Calculated properties

When monoclinic F$_4$MnRb (P2$_1$/c) is calculated with HSE, the computed E$_g$ (direct) is 3.87 eV.

We ran HSE on cubic Cs$_3$As (tricesium arsenide) (Fm-3m) and found that its computed E$_g$ (direct) is 1.79 eV.

When monoclinic HfW$_2$O$_8$ (hafnium tungstate) (C2/c) is calculated with r2SCANh, the computed E$_g$ (direct) is 4.62 eV, the computed band gap including spin-orbit coupling is 4.49 eV, the density is 7.84 g/cm3 and the formation energy with respect to competing phases is 25 meV atom⁻¹.

We ran HSE on tetragonal LiPtRb (P4/nmm) and found that its computed E$_g$ (direct) is 1.24 eV.

We ran HSEsol on orthorhombic BaS$_3$Sn (Pnma) and found that its computed E$_g$ (direct) is 1.92 eV, its computed band gap including spin-orbit coupling is 1.66 eV, its density is 4.91 g/cm3 and its formation energy with respect to competing phases is -5 meV atom⁻¹. As measured, BaS3Sn (monoclinic) has a density of 4.14 g/cm³ (experimental).

When CsNiMnF6 (Imma) is calculated with r2SCAN+U, the computed E$_g$ (direct) is 1.78 eV.

When hexagonal AlNb$_3$O$_6$ (P6$_3$/mcm) is calculated with GGA-PBEsol, the computed E$_g$ (direct) is 1.27 eV.

When Y4Ag4O9 (R3m) is calculated with r²SCAN, the computed E$_g$ (direct) is 0.54 eV.